AsGa₃O₁₂P₂ in C2, +1.6% biaxial strain in the (100) plane
functional: GGA-PBEsol
strain-induced change in total energy: 1.621 meV per atom
average in-plane stress (tensile positive): 1.216 GPa